Relaxed structures from a DFT study of B on Ga's site at the Ga core of the 30° Shockley partial in GaSb (F-43m)

They can include metastable forms and reference structures, such as a clean host or a free molecule. Learned potentials proposed many of the starting structures, and made any amorphous part.

The defect in the perfect supercell (BGa287Sb288, charge +2), relaxed in r2SCAN:
576
Lattice="22.5373 -21.2484 0 22.5373 21.2484 0 0 0 17.3492" pbc="T T T"
Sb 22.538 -18.591 0.002
Ga 25.042 -17.705 0.001
Sb 17.53 -15.057 0.001
Sb 25.048 -15.046 0.001
Ga 20.033 -14.17 0.002
Ga 27.552 -14.159 0
Sb 12.522 -11.512 0.002
Sb 20.037 -11.51 0.003
Ga 15.025 -10.627 0.004
Ga 22.54 -10.624 0.002
Sb 15.026 -7.968 0.002
Sb 22.546 -7.966 0.003
Ga 10.013 -7.086 0.004
Ga 17.531 -7.084 0.003
Ga 25.052 -7.083 0.001
Sb 10.015 -4.427 0.001
Sb 17.529 -4.425 0.002
Sb 25.045 -4.424 0.001
Sb 32.559 -4.428 -0.001
Ga 5.005 -3.542 0.002
Ga 12.519 -3.543 0.004
Ga 20.033 -3.539 0.003
Ga 27.549 -3.542 0
Sb 5.007 -0.883 0.002
Sb 12.519 -0.884 0.001
Sb 20.031 -0.88 0.002
Sb 27.547 -0.884 0
Sb 42.567 -0.887 0
Ga -0.004 -0.001 0
Ga 7.51 0.001 0.002
Ga 15.022 0.001 0.003
Ga 22.536 0.001 0.002
Ga 30.051 -0.003 -0.001
Sb 7.512 2.661 0.001
Sb 15.023 2.659 0.001
Sb 22.535 2.66 0.001
Sb 30.051 2.655 0
Ga 10.015 3.545 0.001
Ga 17.524 3.547 0.003
Ga 25.04 3.541 0.002
Ga 32.558 3.529 0
Ga 40.064 3.531 0
Sb 10.018 6.204 0
Sb 17.525 6.206 0
Sb 25.039 6.2 0
Sb 32.556 6.189 0.001
Ga 12.519 7.084 -0.001
Ga 20.029 7.086 0
Ga 27.544 7.081 0.002
Ga 35.059 7.077 0.003
Sb 27.543 9.739 0.001
Ga 22.531 10.623 0
Ga 30.048 10.62 0.003
Sb 22.528 13.282 0
Sb 30.046 13.279 0.002
Ga 25.033 14.165 0.003
Sb 25.039 16.823 0.001
Ga 20.032 17.706 0
Ga 28.839 -7.084 2.149
Ga 36.306 -7.082 2.086
Ga 33.822 -0.039 2.147
Sb 16.25 9.793 2.13
Sb 18.72 13.289 2.13
Ga 21.239 14.165 2.15
Ga 21.285 -17.708 2.171
Sb 21.289 -15.049 2.169
Sb 28.799 -15.048 2.169
Ga 16.278 -14.171 2.17
Ga 23.793 -14.164 2.171
Sb 16.279 -11.512 2.171
Sb 23.798 -11.505 2.168
Sb 31.305 -11.506 2.167
Ga 18.783 -10.626 2.172
Ga 26.303 -10.621 2.167
Sb 11.267 -7.969 2.173
Sb 18.786 -7.967 2.171
Sb 26.324 -7.963 2.16
Sb 33.809 -7.965 2.162
Ga 13.772 -7.085 2.173
Ga 21.29 -7.082 2.172
Sb 6.258 -4.427 2.17
Sb 13.772 -4.426 2.172
Sb 21.287 -4.422 2.171
Sb 28.805 -4.427 2.165
Sb 36.31 -4.43 2.162
Ga 8.762 -3.542 2.171
Ga 16.276 -3.541 2.172
Ga 23.791 -3.541 2.171
Ga 31.305 -3.544 2.168
Ga 38.812 -3.546 2.166
Sb 1.248 -0.886 2.168
Sb 8.763 -0.883 2.17
Sb 16.276 -0.882 2.171
Sb 23.79 -0.882 2.17
Sb 31.307 -0.889 2.164
Sb 38.815 -0.889 2.167
Ga 3.752 -0.001 2.171
Ga 11.266 0.002 2.17
Ga 18.778 0.004 2.172
Ga 26.294 0 2.17
Ga 41.316 -0.003 2.17
Sb 33.815 2.628 2.159
Sb 3.755 2.658 2.169
Sb 11.268 2.661 2.169
Sb 18.777 2.664 2.171
Sb 26.293 2.658 2.17
Sb 41.319 2.655 2.169
Ga 6.258 3.542 2.17
Ga 13.771 3.546 2.169
Ga 21.282 3.544 2.171
Ga 28.797 3.539 2.17
Ga 36.311 3.53 2.167
Sb 13.77 6.206 2.167
Sb 21.281 6.203 2.169
Sb 28.797 6.197 2.17
Sb 36.312 6.19 2.169
Ga 8.764 7.085 2.17
Ga 16.26 7.123 2.15
Ga 23.785 7.083 2.17
Ga 31.303 7.076 2.17
Sb 23.784 9.742 2.169
Sb 31.301 9.736 2.171
Ga 11.27 10.627 2.167
Ga 18.765 10.634 2.16
Ga 26.288 10.623 2.17
Ga 33.805 10.62 2.171
Sb 26.286 13.281 2.17
Ga 28.792 14.162 2.172
Sb 21.278 16.822 2.168
Ga 23.783 17.704 2.17
Sb 22.538 -18.591 4.34
Ga 25.041 -17.707 4.339
Sb 17.532 -15.05 4.339
Sb 25.043 -15.049 4.34
Ga 20.036 -14.166 4.339
Ga 27.546 -14.165 4.339
Sb 12.523 -11.513 4.338
Sb 20.039 -11.507 4.34
Sb 27.55 -11.507 4.338
Ga 15.026 -10.627 4.341
Ga 22.543 -10.623 4.338
Ga 30.053 -10.624 4.337
Sb 15.028 -7.968 4.34
Sb 22.552 -7.965 4.336
Sb 30.059 -7.967 4.336
Ga 10.011 -7.086 4.343
Ga 17.534 -7.084 4.342
Ga 25.06 -7.083 4.331
Ga 32.559 -7.082 4.334
Sb 10.014 -4.427 4.339
Sb 17.53 -4.424 4.34
Sb 25.047 -4.425 4.337
Sb 32.557 -4.426 4.336
Sb 40.063 -4.427 4.335
Ga 5.002 -3.544 4.339
Ga 12.518 -3.542 4.341
Ga 20.033 -3.538 4.341
Ga 27.55 -3.544 4.336
Ga 35.06 -3.547 4.334
Sb 5.005 -0.885 4.338
Sb 12.519 -0.883 4.338
Sb 20.031 -0.878 4.341
Sb 27.55 -0.886 4.336
Sb 35.063 -0.891 4.335
Sb 42.569 -0.884 4.338
Ga -0.002 -0.001 4.339
Ga 7.508 -0.001 4.34
Ga 15.022 0.003 4.34
Ga 22.537 0.002 4.34
Ga 30.055 -0.003 4.335
Ga 37.564 -0.004 4.337
Sb 7.51 2.658 4.338
Sb 15.022 2.663 4.337
Sb 22.535 2.661 4.339
Sb 30.053 2.654 4.336
Sb 37.565 2.654 4.337
Ga 10.014 3.542 4.339
Ga 25.04 3.542 4.34
Ga 32.561 3.524 4.33
Ga 40.068 3.54 4.339
Ga 17.52 3.562 4.333
Sb 10.015 6.2 4.337
Sb 17.514 6.226 4.324
Sb 25.038 6.201 4.339
Sb 32.558 6.186 4.335
Ga 12.517 7.086 4.337
Ga 20.023 7.091 4.335
Ga 27.543 7.081 4.34
Ga 35.06 7.076 4.339
Sb 12.519 9.743 4.335
Sb 20.019 9.749 4.33
Sb 27.541 9.74 4.339
Ga 15.019 10.636 4.328
Ga 22.524 10.627 4.334
Ga 30.047 10.618 4.341
Sb 15.011 13.29 4.295
Sb 22.505 13.285 4.323
Sb 30.043 13.278 4.342
Ga 17.514 14.164 4.329
Ga 25.017 14.163 4.332
Sb 25.035 16.822 4.338
Ga 20.028 17.706 4.338
Ga 21.285 -17.708 6.509
Sb 21.288 -15.049 6.508
Sb 28.797 -15.049 6.507
Ga 16.28 -14.167 6.509
Ga 23.791 -14.165 6.51
Sb 16.282 -11.509 6.509
Sb 23.794 -11.507 6.508
Sb 31.303 -11.509 6.506
Ga 18.786 -10.625 6.51
Ga 26.298 -10.624 6.508
Sb 11.268 -7.97 6.509
Sb 18.792 -7.966 6.508
Sb 26.301 -7.966 6.507
Sb 33.809 -7.968 6.501
Ga 13.773 -7.085 6.509
Ga 21.3 -7.083 6.51
Ga 28.803 -7.083 6.506
Ga 36.31 -7.084 6.504
Sb 6.255 -4.427 6.507
Sb 13.773 -4.425 6.509
Sb 21.289 -4.423 6.507
Sb 28.802 -4.426 6.506
Sb 36.313 -4.428 6.501
Ga 8.76 -3.544 6.508
Ga 16.276 -3.54 6.509
Ga 23.793 -3.542 6.508
Ga 31.304 -3.543 6.506
Ga 38.815 -3.542 6.506
Sb 1.25 -0.885 6.507
Sb 8.761 -0.885 6.508
Sb 16.275 -0.88 6.507
Sb 23.792 -0.883 6.507
Sb 31.305 -0.886 6.505
Sb 38.816 -0.885 6.506
Ga 3.753 -0.001 6.508
Ga 11.265 0 6.508
Ga 18.775 0.014 6.508
Ga 26.297 -0.003 6.507
Ga 33.809 -0.005 6.506
Ga 41.318 -0.001 6.507
Sb 3.755 2.657 6.507
Sb 11.266 2.658 6.507
Sb 18.771 2.678 6.506
Sb 26.295 2.656 6.506
Sb 33.81 2.651 6.506
Sb 41.32 2.657 6.507
Ga 6.258 3.541 6.508
Ga 13.768 3.545 6.507
Ga 21.279 3.549 6.507
Ga 28.8 3.538 6.507
Ga 36.313 3.537 6.508
Sb 13.769 6.203 6.505
Sb 21.274 6.208 6.505
Sb 28.798 6.196 6.506
Sb 36.314 6.195 6.508
Ga 8.763 7.082 6.507
Ga 16.269 7.096 6.505
Ga 23.78 7.087 6.506
Ga 31.306 7.069 6.508
Sb 23.777 9.746 6.505
Sb 31.303 9.73 6.508
Sb 16.267 9.754 6.502
Ga 11.268 10.623 6.506
Ga 18.772 10.628 6.504
Ga 26.283 10.624 6.507
Ga 33.806 10.618 6.508
Sb 18.764 13.284 6.504
Sb 26.27 13.283 6.506
Ga 21.268 14.165 6.505
Ga 28.78 14.162 6.508
Sb 21.279 16.823 6.506
Ga 23.783 17.706 6.508
Sb 22.538 -18.591 8.677
Ga 25.041 -17.707 8.677
Sb 17.532 -15.05 8.678
Sb 25.043 -15.049 8.678
Ga 20.036 -14.166 8.678
Ga 27.546 -14.165 8.677
Sb 12.523 -11.513 8.677
Sb 20.039 -11.507 8.679
Sb 27.549 -11.507 8.677
Ga 15.026 -10.628 8.679
Ga 22.543 -10.623 8.679
Ga 30.053 -10.625 8.676
Sb 15.028 -7.968 8.676
Sb 22.552 -7.965 8.682
Sb 30.058 -7.967 8.675
Ga 10.011 -7.086 8.677
Ga 17.534 -7.084 8.677
Ga 25.061 -7.083 8.686
Ga 32.557 -7.082 8.669
Sb 10.014 -4.427 8.675
Sb 17.53 -4.424 8.676
Sb 25.046 -4.425 8.677
Sb 32.556 -4.426 8.673
Sb 40.063 -4.427 8.674
Ga 5.003 -3.544 8.677
Ga 12.518 -3.542 8.678
Ga 20.033 -3.538 8.676
Ga 27.55 -3.544 8.678
Ga 35.059 -3.546 8.669
Sb 5.005 -0.885 8.677
Sb 12.519 -0.883 8.676
Sb 20.031 -0.878 8.673
Sb 27.55 -0.886 8.677
Sb 35.063 -0.89 8.675
Sb 42.569 -0.884 8.675
Ga -0.002 -0.001 8.677
Ga 7.508 -0.001 8.678
Ga 15.022 0.003 8.677
Ga 22.537 0.002 8.675
Ga 30.054 -0.003 8.677
Ga 37.565 -0.004 8.676
Sb 7.51 2.658 8.676
Sb 15.022 2.662 8.675
Sb 22.535 2.661 8.673
Sb 30.053 2.654 8.676
Sb 37.565 2.654 8.677
Ga 10.013 3.542 8.677
Ga 25.039 3.542 8.675
Ga 32.561 3.523 8.684
Ga 40.068 3.54 8.678
Ga 17.52 3.562 8.681
Sb 10.015 6.2 8.675
Sb 17.514 6.225 8.685
Sb 25.037 6.201 8.672
Sb 32.559 6.185 8.679
Ga 12.517 7.086 8.675
Ga 20.023 7.091 8.677
Ga 27.543 7.081 8.675
Ga 35.06 7.076 8.679
Sb 12.52 9.744 8.675
Sb 20.019 9.749 8.677
Sb 27.541 9.74 8.673
Ga 15.019 10.636 8.678
Ga 22.524 10.627 8.678
Ga 30.047 10.618 8.675
Sb 15.011 13.291 8.711
Sb 22.505 13.285 8.686
Sb 30.043 13.278 8.673
Ga 17.514 14.163 8.68
Ga 25.017 14.163 8.682
Sb 25.035 16.822 8.676
Ga 20.028 17.706 8.675
Ga 21.285 -17.708 10.847
Sb 21.289 -15.049 10.846
Sb 28.798 -15.048 10.845
Ga 16.278 -14.171 10.848
Ga 23.793 -14.164 10.848
Sb 16.279 -11.512 10.847
Sb 23.798 -11.505 10.847
Sb 31.305 -11.506 10.844
Ga 18.783 -10.626 10.848
Ga 26.303 -10.621 10.849
Sb 11.267 -7.969 10.845
Sb 18.786 -7.967 10.846
Sb 33.809 -7.965 10.837
Ga 13.772 -7.085 10.845
Ga 21.291 -7.082 10.848
Sb 6.258 -4.427 10.844
Sb 13.772 -4.426 10.846
Sb 21.287 -4.423 10.844
Sb 28.804 -4.427 10.846
Sb 36.31 -4.429 10.837
Ga 8.762 -3.542 10.845
Ga 16.276 -3.541 10.846
Ga 23.791 -3.541 10.846
Ga 31.304 -3.543 10.843
Ga 38.812 -3.545 10.845
Sb 1.248 -0.886 10.845
Sb 8.763 -0.883 10.846
Sb 16.276 -0.882 10.844
Sb 23.79 -0.882 10.843
Sb 31.306 -0.888 10.845
Sb 38.815 -0.888 10.844
Ga 3.752 -0.001 10.847
Ga 11.266 0.002 10.846
Ga 18.778 0.004 10.844
Ga 26.294 0 10.844
Ga 41.316 -0.002 10.844
Sb 3.755 2.658 10.845
Sb 11.267 2.661 10.845
Sb 18.777 2.664 10.842
Sb 26.293 2.658 10.843
Sb 41.32 2.656 10.845
Ga 6.258 3.542 10.846
Ga 13.771 3.546 10.845
Ga 21.282 3.544 10.844
Ga 28.797 3.539 10.845
Ga 36.311 3.53 10.849
Sb 13.77 6.205 10.843
Sb 21.28 6.203 10.842
Sb 28.797 6.197 10.843
Sb 36.312 6.19 10.847
Ga 8.764 7.085 10.844
Ga 23.785 7.083 10.843
Ga 31.303 7.076 10.845
Sb 23.783 9.742 10.842
Sb 31.301 9.735 10.844
Ga 11.27 10.627 10.846
Ga 18.765 10.633 10.848
Ga 26.288 10.623 10.844
Ga 33.805 10.62 10.845
Sb 26.286 13.281 10.842
Ga 28.792 14.163 10.844
Sb 21.278 16.822 10.844
Ga 23.783 17.704 10.846
Sb 26.325 -7.963 10.855
Ga 28.84 -7.084 10.865
Ga 36.304 -7.08 10.92
Ga 33.821 -0.04 10.865
Sb 33.815 2.627 10.854
Ga 16.26 7.122 10.861
Sb 16.25 9.792 10.874
Sb 18.721 13.287 10.876
Ga 21.24 14.165 10.861
Sb 22.538 -18.591 13.015
Ga 25.042 -17.705 13.016
Sb 17.53 -15.057 13.016
Sb 25.047 -15.046 13.016
Ga 20.033 -14.17 13.016
Ga 27.552 -14.159 13.016
Sb 12.522 -11.512 13.013
Sb 20.037 -11.51 13.016
Sb 27.559 -11.501 13.016
Ga 15.025 -10.627 13.016
Ga 22.54 -10.625 13.015
Ga 30.064 -10.616 13.018
Sb 15.026 -7.968 13.014
Sb 22.546 -7.966 13.015
Sb 30.115 -7.961 13.038
Ga 10.013 -7.086 13.015
Ga 17.531 -7.084 13.015
Ga 25.052 -7.083 13.016
Ga 32.639 -7.078 13.046
Sb 10.015 -4.427 13.013
Sb 17.529 -4.425 13.014
Sb 25.045 -4.424 13.014
Sb 32.557 -4.427 13.01
Sb 40.067 -4.428 13.011
Ga 35.082 -3.625 13.047
Ga 5.005 -3.542 13.014
Ga 12.519 -3.543 13.015
Ga 20.033 -3.539 13.014
Ga 27.549 -3.542 13.015
Sb 5.007 -0.883 13.014
Sb 12.519 -0.884 13.013
Sb 20.032 -0.88 13.013
Sb 27.547 -0.884 13.012
Sb 35.076 -0.948 13.037
Sb 42.567 -0.886 13.013
Ga -0.003 -0.001 13.015
Ga 7.51 0.001 13.015
Ga 15.022 0.001 13.014
Ga 22.536 0.001 13.013
Ga 30.051 -0.004 13.014
Ga 37.56 -0.018 13.018
Sb 37.562 2.642 13.016
Sb 7.512 2.66 13.013
Sb 15.023 2.659 13.012
Sb 22.535 2.66 13.012
Sb 30.051 2.654 13.012
Ga 10.015 3.545 13.016
Ga 17.524 3.547 13.011
Ga 25.04 3.541 13.013
Ga 32.558 3.529 13.014
Ga 40.064 3.531 13.016
Sb 10.017 6.204 13.012
Sb 17.524 6.207 13.01
Sb 25.039 6.2 13.011
Sb 32.556 6.189 13.013
Ga 12.519 7.083 13.013
Ga 20.029 7.086 13.012
Ga 27.544 7.081 13.013
Ga 35.058 7.077 13.015
Sb 12.522 9.741 13.012
Sb 20.026 9.744 13.009
Sb 27.543 9.739 13.012
Ga 22.53 10.624 13.012
Ga 30.048 10.62 13.014
Sb 22.528 13.282 13.01
Sb 30.046 13.279 13.012
Ga 25.033 14.165 13.011
Sb 25.039 16.823 13.013
Ga 20.032 17.707 13.014
Ga 14.994 10.694 13.059
Ga 17.451 14.17 13.061
Sb 14.89 13.376 13.238
Ga 21.274 -17.722 15.184
Sb 21.283 -15.06 15.182
Sb 28.818 -15.027 15.182
Ga 16.277 -14.17 15.184
Ga 23.787 -14.17 15.184
Sb 16.279 -11.511 15.183
Sb 23.793 -11.51 15.182
Sb 31.35 -11.458 15.18
Ga 18.783 -10.626 15.185
Ga 26.298 -10.624 15.183
Ga 33.866 -10.555 15.18
Sb 11.268 -7.969 15.183
Sb 18.786 -7.967 15.183
Sb 26.309 -7.966 15.182
Sb 34.078 -7.873 15.172
Ga 13.772 -7.085 15.184
Ga 21.291 -7.082 15.184
Ga 28.816 -7.085 15.182
B 36.31 -7.087 15.176
Sb 36.312 -4.717 15.174
Sb 6.258 -4.427 15.182
Sb 13.772 -4.426 15.183
Sb 21.287 -4.423 15.182
Sb 28.803 -4.427 15.181
Ga 38.769 -3.624 15.179
Ga 8.762 -3.543 15.183
Ga 16.276 -3.541 15.184
Ga 23.791 -3.541 15.183
Ga 31.306 -3.545 15.182
Sb 1.254 -0.881 15.181
Sb 8.763 -0.884 15.183
Sb 16.276 -0.882 15.182
Sb 23.789 -0.882 15.181
Sb 31.305 -0.888 15.18
Sb 38.784 -0.947 15.18
Ga 3.758 0.006 15.183
Ga 11.266 0 15.182
Ga 18.778 0.004 15.183
Ga 26.293 0 15.182
Ga 33.814 -0.019 15.181
Ga 41.291 -0.037 15.182
Sb 33.811 2.641 15.181
Sb 41.307 2.63 15.182
Sb 3.764 2.667 15.182
Sb 11.267 2.658 15.182
Sb 18.777 2.664 15.181
Sb 26.293 2.658 15.181
Ga 13.77 3.542 15.182
Ga 21.282 3.543 15.182
Ga 28.797 3.539 15.182
Ga 36.311 3.533 15.182
Ga 6.268 3.558 15.183
Sb 13.771 6.2 15.18
Sb 21.282 6.202 15.18
Sb 28.797 6.197 15.181
Sb 36.312 6.192 15.183
Ga 8.789 7.12 15.182
Ga 16.273 7.083 15.181
Ga 23.786 7.083 15.181
Ga 31.303 7.075 15.182
Sb 16.273 9.741 15.176
Sb 23.785 9.741 15.18
Sb 31.302 9.735 15.182
Ga 18.774 10.627 15.179
Ga 26.289 10.623 15.182
Ga 33.805 10.62 15.183
Sb 18.779 13.284 15.178
Sb 26.286 13.281 15.181
Ga 21.283 14.167 15.181
Ga 28.792 14.163 15.183
Sb 21.285 16.825 15.18
Ga 23.788 17.709 15.182
Sb 14.89 13.375 17.113
Sb 27.559 -11.501 17.347
Ga 30.065 -10.616 17.345
Sb 30.114 -7.961 17.324
Ga 32.639 -7.08 17.303
Sb 40.066 -4.427 17.346
Ga 35.084 -3.624 17.304
Sb 35.075 -0.948 17.323
Ga 37.559 -0.018 17.344
Sb 37.562 2.642 17.347
Sb 12.521 9.742 17.347
Sb 20.027 9.744 17.347
Ga 14.994 10.693 17.296
Ga 17.451 14.17 17.296
